Calculated properties

At the r2SCAN+rVV10, Reuss's bound at 300 K level, orthorhombic Bi₂GaK₂Li (Ibam) shows a Reuss-averaged bulk modulus BR at 300 K (r2SCAN+vdW) of 18.7 GPa.